Calculated properties

CsRe3O6F10 (space group No. 2) by DFT (r2SCAN) → Pugh's ductility index (B/G) 1.88, vl 1.89 km/s, shear wave velocity 1.05 km/s, average sound velocity 1.17 km/s, TD 136 K, lower limit of lattice thermal conductivity 0.34 W m-1 K-1
AgRuF5 (space group C2/c) by DFT (r2SCAN) → b-axis hole mass mh,b 3.7 m_e, hole effective mass at 15° from the c* axis 27 m_e
RbReF8 (space group No. 129) by DFT (r2SCAN) → r2SCAN Eg w/o SOC 2.24 eV
MgCdS2 (space group P3m1) by DFT (r2SCAN) → cell volume per atom 21.6 Å³/atom
BaSrAu2Sb2 (space group No. 164) by r²SCAN+rVV10 → shear modulus G 32.7 GPa, modulus of elasticity 82.0 GPa, ν 0.25, density ρ 8.21 g/cc, bulk modulus (K) 50.8 GPa, universal anisotropy index A^U 0.50
RbSrHgBi (space group No. 216) by r²SCAN+rVV10 → n-type DOS effective mass 1.5 m_e, Nc at 300 K 4.6e+19 cm^-3, energy separation to the next conduction band 0.96 eV, effective mass of holes 0.42 m_e, hole DOS effective mass 2.5 m_e, hole effective density of states (Nv) at 300 K 1e+20 cm^-3
Pd5Al3 (space group No. 55) by DFT (r2SCAN) (remark: metallic, and in good metals electrons carry most of the heat) → electronic thermal conductivity LσT at 300 K (Wiedemann–Franz) 33 W m-1 K-1, Pugh's ductility index (B/G) 3.24, vl 5.27 km/s, shear wave velocity 2.46 km/s, average sound velocity 2.77 km/s, TD 340 K, lower limit of lattice thermal conductivity 0.96 W m-1 K-1
NbP2Se8 (space group P-4n2) by r²SCAN+rVV10 → n-type DOS effective mass 3.6 m_e, Nc at 300 K 1.7e+20 cm^-3, energy separation to the next conduction band 0.02 eV, effective mass of holes 3.3 m_e, hole DOS effective mass 5.3 m_e, hole effective density of states (Nv) at 300 K 3.1e+20 cm^-3
KLiSeO3·2H2O (space group No. 1) by DFT (r2SCAN) → number of electrons in occupied 3p states per K atom 6.0, band center ε_3p − E_VBM of occupied K states -12.00 eV, number of electrons in occupied 1s states per H atom 0.4, band center ε_1s − E_VBM of occupied H states -6.95 eV, number of electrons in occupied 4p states per Se atom 2.2, band center ε_4p − E_VBM of occupied Se states -4.40 eV
ScRuPtAl (space group No. 216) by DFT (r2SCAN) → shear modulus G 102 GPa, modulus of elasticity 259 GPa, ν 0.27, density ρ 10.1 g/cc, bulk modulus (K) 188 GPa, universal anisotropy index A^U 0.00
Ca2(BO3)Cl (space group P21/c) by DFT (r2SCAN) → 11 component of the elastic stiffness tensor in Voigt notation 85.3 GPa, 12 component of the elastic stiffness tensor in Voigt notation 49.2 GPa, 13 component of the elastic stiffness tensor in Voigt notation 46.5 GPa, 22 component of the elastic stiffness tensor in Voigt notation 141 GPa, 23 component of the elastic stiffness tensor in Voigt notation 52.2 GPa, 33 component of the elastic stiffness tensor in Voigt notation 116 GPa
K3Bi3TiS8 (space group No. 166) by r²SCAN+rVV10 → effective mass of electrons 1.20 m_e
RbNa2TiF6 (space group No. 58) by r²SCAN+U → avg. Bader vol. (Rb) 26.0 Å³, avg. Bader vol. (Na) 8.7 Å³, avg. Bader vol. (Ti) 8.0 Å³, avg. Bader vol. (F) 16.3 Å³
NaBi2USe6 (space group R3) by r²SCAN+rVV10 → average Bader charge of Na 0.85 e, average Bader charge of Bi 1.21 e, average Bader charge of U 2.00 e, average Bader charge of Se -0.88 e
NaSrBiSe3 (space group No. 11) by r²SCAN+rVV10 → effective mass of electrons 0.38 m_e
CuPuF6 (space group No. 2) by DFT (r2SCAN) → formation energy per atom -3.06 eV/atom
NaCdGe (space group No. 44) by DFT (r2SCAN) → N_4d(EF) of Cd in states/(eV·Cd atom) 0.008, N_4s(EF) of Ge in states/(eV·Ge atom) 0.022, N_4p(EF) of Ge in states/(eV·Ge atom) 0.30
C13H15NO5S (space group No. 2) by r²SCAN+rVV10 → distance to the convex hull 257 meV/atom, E_coh 4.77 eV/atom, density ρ 1.53 g/cc
La2Ir3Ga (space group R-3m) by DFT (r2SCAN) (remark: metallic, and in good metals electrons carry most of the heat) → electronic thermal conductivity LσT at 300 K (Wiedemann–Franz) 22 W m-1 K-1, Pugh's ductility index (B/G) 3.22, vl 4.01 km/s, shear wave velocity 1.88 km/s, average sound velocity 2.12 km/s, TD 236 K, lower limit of lattice thermal conductivity 0.60 W m-1 K-1
Sr2RuCuN (space group No. 123) by DFT (r2SCAN) → bulk modulus B0 71 GPa
NaAlH4 (space group No. 88) by DFT (r2SCAN) → 11 component of the elastic stiffness tensor in Voigt notation 44.7 GPa, 12 component of the elastic stiffness tensor in Voigt notation 11.5 GPa, 13 component of the elastic stiffness tensor in Voigt notation 10.1 GPa, 33 component of the elastic stiffness tensor in Voigt notation 34.4 GPa, 44 component of the elastic stiffness tensor in Voigt notation 13.8 GPa, 66 component of the elastic stiffness tensor in Voigt notation 16.3 GPa
Cs2PbPoSe (space group No. 11) by r²SCAN+rVV10 → theoretical minimum direct band gap 1.39 eV, theoretical band gap with SOC 0.77 eV
YCrO3 (space group R-3c) by r²SCAN+U shifted to the HSE06 gap → zero-frequency electronic refractive index 2.11, high-frequency dielectric constant 4.45, refractive index at a wavelength of 589 nm 2.15, birefringence in the long-wavelength limit 0.072, birefringence at 589 nm 0.075, νd 37
Mn2Ti3V(PO4)6 (space group P1) by r²SCAN+U → 24 component of the elastic stiffness tensor in Voigt notation -5.4 GPa, 25 component of the elastic stiffness tensor in Voigt notation 0.0 GPa, 26 component of the elastic stiffness tensor in Voigt notation -16.8 GPa, 34 component of the elastic stiffness tensor in Voigt notation -7.0 GPa, 35 component of the elastic stiffness tensor in Voigt notation -10.2 GPa, 36 component of the elastic stiffness tensor in Voigt notation -6.7 GPa